At the ωB97X-D3(BJ) level, the transition state on the gas-phase abstraction pathway from Ti(CH3)Cl3 + H to Ti(CH3)Cl2 + HCl (doublet-state reaction) shows an imaginary frequency magnitude of 302 cm^-1, a length of the additional Ti-H bond between the two reactants of 1.93 Å, a Ti-H Mayer bond order (extra bond between the reactants) of 0.43, a sum of Hirshfeld atomic charges Σq over the fragment from reactant 1 of -0.04 e and a summed atomic spin populations Σρ_spin of the reactant 1 fragment of 0.54. At the ωB97X-D3(BJ) level, the transition structure for Mo(HCOO)(OH)F2 formation by gas-phase addition of HCHO to MoO2F2 (spin multiplicity 1, reaction step 1/2) shows an imaginary frequency magnitude of 358 cm^-1, a length of the additional Mo-C bond between the two reactants of 2.52 Å, a Mo-C Mayer bond order (extra bond between the reactants) of 0.12, a length of the additional Mo-O bond between the two reactants of 2.12 Å, a Mo-O Mayer bond order (extra bond between the reactants) of 0.57 and a length of the additional O-C bond between the two reactants of 1.88 Å. At the ωB97X-D3(BJ) level, the transition state of the gas-phase reaction Si(CH3)3(N(CH3)2) + SiCl(OSiH3)3 → SiCl(CH3)3 + Si(OSiH3)3(N(CH3)2) (singlet path; second reactant: a molecular model of a chloride; surface modeled: silica) shows an imaginary frequency magnitude of 103 cm^-1 and a sum of Hirshfeld atomic charges Σq over the fragment from reactant 1 of 0.23 e. According to ωB97X-D3(BJ), the transition state of the gas-phase ligand exchange MoOCl4 + SiH3N(CH3)2 → MoO(N(CH3)2)Cl3 + SiH3Cl (singlet-state reaction) has an imaginary frequency magnitude of 212 cm^-1 and a sum of Hirshfeld atomic charges Σq over the fragment from reactant 1 of 0.02 e. At the ωB97X-D3(BJ) level, the transition state of the gas-phase reaction SiCl(CH3)3 + Si(OH)3(Si(OH)3) → Si(CH3)3(Si(OH)3) + SiCl(OH)3 (singlet path; second reactant: a molecular model of an oxygen vacancy, which is an Si-Si bond; surface modeled: silica) (remark: another of the model's groups binds in the highest saddle, which may lie too low) shows an imaginary frequency magnitude of 89 cm^-1, a silicon–silicon distance for the additional bond joining the two reactants of 2.76 Å, a Mayer bond order of the additional Si–Si bond between the two reactants of 0.37, a length of the additional Cl-H bond between the two reactants of 2.10 Å, a Cl-H Mayer bond order (extra bond between the reactants) of 0.14 and a sum of Hirshfeld atomic charges Σq over the fragment from reactant 1 of -0.10 e. According to ωB97X-D3(BJ), the transition state of the gas-phase reaction Si(CH3)2(N(CH3)2)2 + Si(O)(OSiH3)3 → Si(CH2)(CH3)(N(CH3)2)2 + Si(OH)(OSiH3)3 (doublet path; second reactant: a molecular model of a non-bridging oxygen, which is an Si-O radical; surface modeled: silica) has an imaginary frequency magnitude of 264 cm^-1, a sum of Hirshfeld atomic charges Σq over the fragment from reactant 1 of 0.14 e and a summed atomic spin populations Σρ_spin of the reactant 1 fragment of 0.27. At the ωB97X-D3(BJ) level, the transition state of the gas-phase protolysis CoCp2 + HCl → CoCpCl + CpH (doublet-state reaction) shows an imaginary frequency magnitude of 55 cm^-1, a sum of Hirshfeld atomic charges Σq over the fragment from reactant 1 of 0.59 e and a summed atomic spin populations Σρ_spin of the reactant 1 fragment of 0.98. At the ωB97X-D3(BJ) level, the transition state for the gas-phase ligand-exchange reaction SiH2I2 + Zn(C2H5)2 → SiH2ICH2CH3 + Zn(C2H5)I (singlet-state reaction) shows an imaginary frequency magnitude of 208 cm^-1, a length of the additional I-Zn bond between the two reactants of 2.83 Å, an I-Zn Mayer bond order (extra bond between the reactants) of 0.32, a length of the additional Si-Zn bond between the two reactants of 2.65 Å, a Si-Zn Mayer bond order (extra bond between the reactants) of 0.17 and a sum of Hirshfeld atomic charges Σq over the fragment from reactant 1 of -0.02 e. According to ωB97X-D3(BJ), the transition state of the gas-phase reaction Si(CH3)2(N(CH3)2)2 + Si(OCH3)(OSiH3)3 → Si(CH3)2(OCH3)(N(CH3)2) + Si(OSiH3)3(N(CH3)2) (singlet path; second reactant: a molecular model of a methoxy group; surface modeled: silica) has an imaginary frequency magnitude of 60 cm^-1 and a sum of Hirshfeld atomic charges Σq over the fragment from reactant 1 of 0.16 e. According to ωB97X-D3(BJ), the transition state for the gas-phase ligand-exchange reaction AlH(CH3)2 + SiCl4 → AlH(CH3)Cl + SiCl3CH3 (singlet-state reaction) has an imaginary frequency magnitude of 190 cm^-1 and a sum of Hirshfeld atomic charges Σq over the fragment from reactant 1 of -0.03 e. At the ωB97X-D3(BJ) level, the transition state of the gas-phase ligand exchange Rh(CH2CHCH2)3 + AlH(CH3)2 → RhH(CH2CHCH2)2 + Al(CH2CHCH2)(CH3)2 (singlet path, step 1 of 2) shows an imaginary frequency magnitude of 286 cm^-1, a length of the additional Rh-Al bond between the two reactants of 3.09 Å, a Rh-Al Mayer bond order (extra bond between the reactants) of 0.13 and a sum of Hirshfeld atomic charges Σq over the fragment from reactant 1 of 0.36 e. At the ωB97X-D3(BJ) level, the transition state of the gas-phase silylation TiI4 + Si2Cl6 → Ti(SiCl3)I3 + SiCl3I (singlet path) shows an imaginary frequency magnitude of 104 cm^-1, a length of the additional Ti-Cl bond between the two reactants of 2.58 Å, a Ti-Cl Mayer bond order (extra bond between the reactants) of 0.43, a length of the additional Ti-Si bond between the two reactants of 3.11 Å, a Ti-Si Mayer bond order (extra bond between the reactants) of 0.18 and a sum of Hirshfeld atomic charges Σq over the fragment from reactant 1 of 0.05 e. According to ωB97X-D3(BJ), the transition state for the insertion reaction SiH4 + SiH2 → Si2H6 in the gas phase (singlet-state reaction) has an imaginary frequency magnitude of 212 cm^-1 and a sum of Hirshfeld atomic charges Σq over the fragment from reactant 1 of 0.15 e. According to ωB97X-D3(BJ), the transition state of the gas-phase ligand exchange Ru(CH3)Cp(CO)2 + AlH3 → RuH(CH3)(CO)2 + AlH2Cp (spin multiplicity 1, reaction step 2/2) has an imaginary frequency magnitude of 178 cm^-1, a length of the additional Ru-Al bond between the two reactants of 2.48 Å, a Ru-Al Mayer bond order (extra bond between the reactants) of 0.55, a length of the additional Ru-H bond between the two reactants of 1.70 Å, a Ru-H Mayer bond order (extra bond between the reactants) of 0.49 and a sum of Hirshfeld atomic charges Σq over the fragment from reactant 1 of 0.00 e. At the ωB97X-D3(BJ) level, the transition state of the gas-phase oxidative addition Ir(acac)(cod) + HI → IrH(acac)(cod)I (singlet path; acac: acetylacetonate, cod: 1,5-cyclooctadiene) shows an imaginary frequency magnitude of 94 cm^-1 and a sum of Hirshfeld atomic charges Σq over the fragment from reactant 1 of 0.18 e. At the ωB97X-D3(BJ) level, the TaCl5 + N2H4 → Ta(NH2NH)Cl4 + HCl protolysis transition state in the gas phase (spin multiplicity 1, reaction step 1/2) shows an imaginary frequency magnitude of 43 cm^-1, a length of the additional Cl-H bond between the two reactants of 1.99 Å, a Cl-H Mayer bond order (extra bond between the reactants) of 0.24 and a sum of Hirshfeld atomic charges Σq over the fragment from reactant 1 of -0.37 e. According to ωB97X-D3(BJ), the transition structure for MoH(OH)Cl3 formation by gas-phase addition of H2 to MoOCl3 (doublet-state reaction) has an imaginary frequency magnitude of 1489 cm^-1, a length of the additional Mo-H bond between the two reactants of 1.87 Å, a Mo-H Mayer bond order (extra bond between the reactants) of 0.22, a sum of Hirshfeld atomic charges Σq over the fragment from reactant 1 of -0.07 e and a summed atomic spin populations Σρ_spin of the reactant 1 fragment of 1.00. At the ωB97X-D3(BJ) level, the transition state of the gas-phase reaction MoOF4 + Si(OH)(OSiH3)3 → MoO(OSi(OSiH3)3)F3 + HF (singlet path; second reactant: a molecular model of a lone silanol; surface modeled: silica) shows an imaginary frequency magnitude of 745 cm^-1 and a sum of Hirshfeld atomic charges Σq over the fragment from reactant 1 of -0.03 e. At the ωB97X-D3(BJ) level, the abstraction saddle point of the gas-phase reaction SiHCl3 + CH3 → SiHCl2 + CH3Cl (doublet-state reaction) shows an imaginary frequency magnitude of 423 cm^-1, a sum of Hirshfeld atomic charges Σq over the fragment from reactant 1 of -0.08 e and a summed atomic spin populations Σρ_spin of the reactant 1 fragment of 0.67. According to ωB97X-D3(BJ), the transition state of the gas-phase silylation Ti(N(CH3)2)3Cp + SiH4 → Ti(N(CH3)2)3(SiH3) + CpH (singlet path) has an imaginary frequency magnitude of 936 cm^-1, a length of the additional Ti-H bond between the two reactants of 2.00 Å, a Ti-H Mayer bond order (extra bond between the reactants) of 0.22 and a sum of Hirshfeld atomic charges Σq over the fragment from reactant 1 of 0.14 e. At the ωB97X-D3(BJ) level, the [NH3···SiH(OSiH3)3]‡ transition state on the gas-phase pathway to H2 + Si(NH2)(OSiH3)3 (singlet path; second reactant: a molecular model of a hydride; surface modeled: silica) shows an imaginary frequency magnitude of 927 cm^-1 and a sum of Hirshfeld atomic charges Σq over the fragment from reactant 1 of 0.28 e. According to ωB97X-D3(BJ), the transition state of the gas-phase reaction Mo(CO)5 + C6H5OH → MoH(OC6H5)(CO)5 (singlet path; second reactant: a molecular model of a phenolic hydroxyl; surface modeled: an oxidised carbon mask, or a resist) has an imaginary frequency magnitude of 1142 cm^-1, a length of the additional C-H bond between the two reactants of 1.66 Å, a C-H Mayer bond order (extra bond between the reactants) of 0.22 and a sum of Hirshfeld atomic charges Σq over the fragment from reactant 1 of 0.25 e. At the ωB97X-D3(BJ) level, the transition state of the gas-phase ligand exchange SiBr4 + AlCl3 → SiBr3Cl + AlBrCl2 (singlet path) shows an imaginary frequency magnitude of 72 cm^-1 and a sum of Hirshfeld atomic charges Σq over the fragment from reactant 1 of 0.07 e. According to ωB97X-D3(BJ), the transition structure for Ru(OH)2F4 formation by gas-phase addition of H2O to RuOF4 (singlet-state reaction) (remark: spin-contaminated) has an imaginary frequency magnitude of 1408 cm^-1, a sum of Hirshfeld atomic charges Σq over the fragment from reactant 1 of -0.07 e and a magnitude of the net spin population on the first reactant's atoms of 0.06.